DFT results

With rev-vdW-DF2, we obtain for the reaction Mo(NH)(PF3)3* → Mo(PF3)3* + NH* on Mo/N-terminated β-Mo2N(001) (remark: this method missed its lab check) a reaction barrier measured from the adsorbed reactant of 0.56 eV.
Calculations on the reaction CH3CCHCCH3* → CH3CCHCCH2* + H* on Co/Si-terminated CoSi(100) with rev-vdW-DF2 (remark: this method missed its lab check) yield a reaction barrier measured from the adsorbed reactant of 0.42 eV.
With optB88-vdW//rev-vdW-DF2, we obtain for the reaction SiHN(C(CH3)(NCH(CH3)2))(CH(CH3)2)* → iPr-amd* + SiH* on Ni/Si-terminated NiSi(010) (axes b < a < c) (iPr-amd: N,N'-diisopropylacetamidinate) (remark: the same calculation in rev-vdW-DF2 missed its lab check) a reaction barrier measured from the adsorbed reactant of 0.23 eV.
With r2SCAN+rVV10//rev-vdW-DF2, we obtain for the reaction PF2* → PF* + F* on Ru/Si-terminated CsCl-type RuSi(110) (remark: the same calculation in rev-vdW-DF2 missed its lab check) a reaction barrier measured from the adsorbed reactant of 0.92 eV.